Simulation summary

Crystal; Symmetry; System; Method; Remark; Result
TaNbN; P2_1/m; (010) surface, d_slab = 9.3 Å; DFT-PBEsol; -; work function Φ 3.69 eV
alamosite (lead(II) metasilicate); -; neutral native O interstitial (O_i), 60-atom host supercell; DD-RSH-CAM; -; "calculated largest energy gap near the Fermi level 5.275 eV; calculated gap between the highest occupied and lowest unoccupied levels 5.275 eV"
Mn2Hg5; P4/mbm; (100) surface, 4.9 Å film; HSEsol; -; magnetization M 1.28 μB/atom
Ba7Bi3O2; I4/mmm; neutral Bi monovacancy (VBi) (12-fold site), pure-element reservoirs, 24-atom supercell; DFT (LDA); doubtful: it includes the strain energy of another functional's geometry; formation energy 5.17 eV
In5Al3As8; Cm; -; DFT-PBEsol; -; "lattice constant a 27.45 Å; unit-cell parameter b 4.193 Å; length of lattice vector c 7.253 Å"
SrCuGe; P-6m2; neutral He interstitial, 24-atom cell, from the pure elements; WC; -; formation energy 0.93 eV
YCo2BGe; -; film with its surfaces parallel to the (100) planes, roughly 7 angstroms thick, using the ordered phase's crystallographic axes; HSE12; -; DOS within ~0.2 eV of EF 0.284 states/eV per atom
Ca8Rh; Fm-3m; -; PET-OMat-S (machine-learned potential); -; "modulus of rigidity (Hill average) 8.55 GPa; isotropic Young's modulus in the Voigt–Reuss–Hill (VRH) scheme 22.21 GPa; elastic tensor component C11 25.06 GPa; elastic tensor component C12 15.07 GPa; elastic tensor component C44 12.25 GPa; VRH Poisson's ratio 0.299"
Zr2VTe4; C2/m; -; hybrid DFT (HSE06); -; largest atomic spin magnetic moment 2.483 μB
Zn6S5Se; C222; neutral interstitial O (O_i), pure-element reservoirs, 24-atom supercell; DFT (r2SCAN); -; formation energy 0.32 eV
Mg2Pd2Ag3Au9; C2; -; PET-OMat-S (machine-learned potential); -; "transverse wave speed cT in a polycrystalline solid 1.371 km s⁻¹; ΘD (elastic) 178.0 K"
BaMoO4 (barium molybdate(VI)); I4_1/amd; substitutional vanadium on the Mo site, 1 of 8 replaced; hybrid DFT (HSE06); -; "lattice constant a 8.029 Å; length of lattice vector c 7.111 Å; average bond length at the dopant site (4 nearest neighbors) 1.699 Å; lattice volume change on a per-atom basis -0.310 %"